* orthorhombic manganese copper phosphide MnCuP (Pnma): DFT-PBE calculated band gap 0.0 eV
* tetragonal barium cobalt oxide Ba4CoO5 (P4/nmm): PBE+U largest atomic moment 2.44 μB, magnetisation 0.00 T, lead of parallel spins over the best other order -49 meV per magnetic atom
* tetragonal intermetallic CaHg2Tl (P4/mmm): DFT (r2SCAN) calculated band gap 0.0 eV
* cubic intermetallic HfNi4Ir (F-43m): DFT (r2SCAN) magnetic moment 0.3 μB/atom
* tetragonal calcium tin selenide CaSnSe2 (P4/mmm): r2SCAN+rVV10 volume 26 Å³/atom
* mackinawite (FeS) (P4/nmm): r2SCAN+rVV10 density 3.97 g/cm³, cohesive energy 4.53 eV/atom [expt.: density 4.3 g/cm³ (mackinawite, natural mineral, minor Ni, calculated from X-ray cell); FeS (NiAs type, P63/mmc): cohesive energy 4.14 eV per atom]
* hexagonal lanthanum rhodium antimonide LaRhSb (P63/mmc): DFT (r2SCAN) density 8.02 g/cm³, energy above competing phases 27 meV/atom, cohesive energy 5.05 eV/atom, states at Fermi level 1.14 per eV per atom
* rhombohedral BiNaPoI2 (R3m): optB86b-vdW calculated least direct gap 0.58 eV
* rhombohedral AgInS2 (AIS) (R-3m): r2SCANh formation energy -0.6 eV/atom
* orthorhombic Ag5SbTe4 (Cmc21): DFT-PBE calculated band gap 0.0 eV
* KInTe2 (I4/mcm): DFT-PBE magnetic moment 0.0 μB/atom
* orthorhombic Y2O2S (yttrium oxysulphide) (Amm2): DFT (r2SCAN) density 4.53 g/cm³, energy above competing phases 98 meV/atom, cohesive energy 6.79 eV/atom [expt.: Y2O2S (hexagonal, P-3m1): density 4.9 g/cm³]
* MgMn3Rh4Te4 (P-4m2): DFT (r2SCAN) shear modulus 31 GPa, Young's modulus 84 GPa
* orthorhombic rubidium sodium zirconium fluoride RbNaZrF6 (Immm): DFT (r2SCAN) magnetic moment 0.0 μB/atom
* orthorhombic Fe3N (triiron nitride) (C2221): DFT (r2SCAN) density 7.20 g/cm³, energy above competing phases 72 meV/atom, cohesive energy 4.71 eV/atom, states at Fermi level 0.44 per eV per atom [expt.: Fe3N (P6322): density 7.36 g/cm³]
* monoclinic CuFeO5As (C2/c): DFT (r2SCAN) volume 12 Å³/atom